Calculated properties

formula, symmetry, system, functional, remark, result
NiPtFe2, I4/mmm, -, DFT (PBEsol), -, density of states within about 0.2 eV of the Fermi level 0.627 states/eV per atom; mean Fermi velocity 4.304 10⁵ m/s; spin polarisation near the Fermi level -35.11 %; shear modulus (Hill average) 100.7 GPa; Young's modulus (Hill average) 262.5 GPa; elastic constant C11 292.1 GPa
InAgTi, -, "(11-20)-oriented film, approximately 9 Å thick", DFT (PBEsol), -, density of states within about 0.2 eV of the Fermi level 0.971 states/eV per atom
MoAl4, I4/m, "(101) surface, 12.4 Å film", HSE06 hybrid DFT, -, density of states within about 0.2 eV of the Fermi level 0.363 states/eV per atom
Co4PtNi2, R3m, "(11-20) surface, 6.4 Å film", DFT-LDA, -, density of states within about 0.2 eV of the Fermi level 1.336 states/eV per atom; largest spin moment on one atom 1.919 μB
Ti5TaIn4, P4/mmm, "(110) surface, 8.3 Å film", DFT (PBEsol), -, density of states within about 0.2 eV of the Fermi level 1.371 states/eV per atom
AlRuZr, P-62m, "(10-10) face, thickness t = 8.4 Å", DFT (PBEsol), doubtful, density of states within about 0.2 eV of the Fermi level 0.522 states/eV per atom
InCu2Pt3, Cmmm, "(010) face, thickness t = 18.1 Å", HSE06 hybrid DFT, -, density of states within about 0.2 eV of the Fermi level 0.287 states/eV per atom
CoFeTaTi, F-43m, -, DFT-LDA, -, density of states within about 0.2 eV of the Fermi level 1.183 states/eV per atom; mean Fermi velocity 2.764 10⁵ m/s; spin polarisation near the Fermi level 9.81 %; largest spin moment on one atom 0.791 μB